Simulation summary

Formula, Symmetry, Case, Functional, Remark, Result
nitrogen substituting for oxygen in amorphous InGaZnO₄, -, "oxygen site, original nearest neighbors: Zn 1.91 Å, In 2.09 Å, In 2.18 Å, In 2.27 Å", DD-PBE0, "a learned potential made the glass; not checked against measurements, and a related check on crystals missed; a single hole may be bound too weakly; one site in one model", donor level (+/0) below E_c 2.19 eV; acceptor level (0/-) below E_c 1.62 eV; donor level (+/0) above E_v 1.40 eV; acceptor level (0/-) above E_v 1.98 eV
adsorbed CH₂CH₂CH₂C on Ir(211), -, -, optB88-vdW//rev-vdW-DF2, the same calculation in rev-vdW-DF2 missed its lab check, formation energy with CH₄(g) and H₂(g) as reference states 2.02 eV
Al2Sc, Fd-3m, Al on Sc's site, RPBE + dilute-defect thermodynamics with r2SCAN vibrations, not checked against measurements, "lg c_d at thermal equilibrium, 400 °C, stoichiometric material, c_d per lattice site -9.2; base-10 logarithm of the equilibrium number of defects per lattice site at 400 °C in off-stoichiometric material with 0.2 at.% excess aluminum -2.7; base-10 logarithm of the equilibrium number of defects per lattice site at 400 °C in off-stoichiometric material with 0.2 at.% excess scandium -15.9"
the gas-phase dissociation GeMe2Cl2⁻ → GeMe2Cl + Cl⁻, -, -, ωB97M-V//ωB97X-D3(BJ), not checked against measurements, energy of dissociation at 0 K 1.34 eV
"one Ti atom on free-standing graphene with a single C vacancy, at 6% biaxial tension", -, -, r2SCAN+rVV10, not checked against measurements; leaving the opening costs more, penetration barrier through the sheet from the landing site 1.87 eV
half-monolayer (2×1) phase of O in triply coordinated sites on Mo(110), -, "surface Mo atom (bonded to 2 O and 10 Mo, and to C of the adsorbate; 1.0 Å below the adsorbate-free surface's top heavy atom; one of 2 alike) beside intact adsorbed CoCp(CO)2, at a coverage of 0.89/nm²", r2SCAN+rVV10, -, Mo-O bond length (min) 2.07 angstrom; d_max(Mo–O) 2.08 angstrom; smallest bonded Mo–Mo distance 2.63 angstrom; Mo-Mo bond length (max) 3.32 angstrom; distance from surface Mo to the bonded C atom of the adsorbate 2.30 angstrom
Hf_Zn with added H near the a-Al₂O₃/a-InGaZn₄O₇ interface, -, 2.3 angstroms inside the InGaZn₄O₇ (amorphous) from interface 1, HSE, one site in one model, "spin-only total magnetic moment of the supercell, charge state +3 0.00 μB"
non-crystalline Nb₂O₅, -, "one Ne atom, lowest-energy interstitial site of one cell, centre 2.89 Å from the nearest pristine host atom, shortest contact with the host Ne···O 2.91 Å", rev-vdW-DF2 on r2SCAN+rVV10 geometries, not checked against measurements; a learned potential made the glass, "solution energy E_sol (gas-phase reference, negative = bound) -0.10 eV"
O-enriched TiN(001)/monoclinic HfO₂(010)/TiN(001) heterostructure (O excess of 7.5 nm⁻²), -, Ti atom (bonded to 3 O at 1.99 to 2.10 Å and 3 N at 2.10 to 2.21 Å; 4.0 Å from the defect's centre; 0.4 Å outside the electrode's outer plane) at Al on N's site (in the electrode's outer plane) in a stack, LAK ΔSCF on r2SCAN geometries, atoms' shifts narrowly missed their lab check; one small model of the interface; includes a wider rearrangement of the stack; atoms move off their sites, Ti 2p3/2 core-level binding energy referenced to E_F and calibrated against one experimental peak 456.21 eV; Ti 2p core-level shift relative to the mean binding energy inside the defect-free electrode 1.18 eV
"AlCl3 adsorbed on Ge(100)-(2×1), with one OH and one H on each dimer, and every OH on the same side of the row", -, "coverage 0.78 per nm², intact", RPA+rSE@PBEsol//r2SCAN+rVV10, "not checked against measurements; counts from the monomer, though the vapour can be largely dimers", adsorption energy (negative if bound) -2.33 eV
Ru₂Al₃(110) (Os₂Al₃ structure) roughened with 0.5 ML of native adatoms randomly placed on lattice sites, -, "averaged over 2 independent structures, in-plane cell area 155 Å²", r²SCAN, not checked against measurements, share of surface-reflected electrons that conserve k∥ 0.38; interband reflection probability of electrons 0.51
reaction 2 TaBr5(g) + 13/3 [Al(CH3)2Cl]2(g) → Ta2Al(s) + 13/3 Al(CH3)Cl2(g) + 10/3 AlBr3(g) + 13 CH3(g), -, -, optB88-vdW//rev-vdW-DF2, "this method missed its lab check, putting depositions too far uphill", "ΔE_elec of reaction 27.02 eV; reaction free energy ΔG(T = 200 °C, p_i = 1 bar for each gas) 15.28 eV; reaction free energy ΔG(T = 300 °C, p_i = 1 bar for each gas) 13.16 eV; reaction free energy ΔG(T = 400 °C, p_i = 1 bar for each gas) 11.06 eV"
bare Ru(0001), -, "surface Ru atom (bonded to 9 Ru, and to N of the adsorbate; 0.2 Å above the adsorbate-free surface's top heavy atom; one of 3 alike) beside intact adsorbed ZrCp(NMe2)3, coverage 0.99 per nm²", RPBE ΔSCF on r2SCAN+rVV10 geometries, "its lab check passed, but had no case like this", Ru 3d5/2 core-level binding energy relative to E_F (calibrated against one experimental peak) 279.80 eV; binding energy offset of the ruthenium 3d5/2 photoemission peak from the substrate's own peak -0.19 eV
the gas-phase ligand exchange SiHCl3 + TiCl4 → SiCl4 + TiHCl3, -, -, transition-state theory with Eckart tunneling on CCSD(T)//ωB97X-D3(BJ), "not checked against measurements; its basis overbinds saddles with such heavy atoms, so the barrier is probably too low", decadic logarithm of the reaction rate constant in cm³ per molecule per second at 100 °C in the high-pressure limit -32.8; decadic logarithm of the reaction rate constant in cm³ per molecule per second at 200 °C in the high-pressure limit -29.0; decadic logarithm of the reaction rate constant in cm³ per molecule per second at 300 °C in the high-pressure limit -26.5; decadic logarithm of the reaction rate constant in cm³ per molecule per second at 400 °C in the high-pressure limit -24.8
"β-Si₃N₄(0001) with mixed OH/NH termination (6.0 and 6.0 groups per nm², respectively)", -, "tetrakis(dimethylamido)molybdenum adsorbed, 1.50 nm² surface unit cell", ωB97M-V//r2SCAN+rVV10, not checked against measurements; the slab has a lower form, molecular adsorption energy (negative if bound) -0.87 eV
amorphous 5:1:3 indium-gallium-zinc oxide, -, "Zn atom (bonded to 4 O; 2.39 Å from the defect) at interstitial H (charge +1; as a hydroxyl; nearest metals Zn at 2.4 Å, In at 2.7 Å, Ga at 2.8 Å, In at 2.8 Å and Zn at 3.0 Å)", r²SCAN, such values missed their lab check; a learned potential made the glass, C_Q(⁶⁷Zn) 19.0 MHz; asymmetry parameter of the nuclear quadrupole interaction 0.64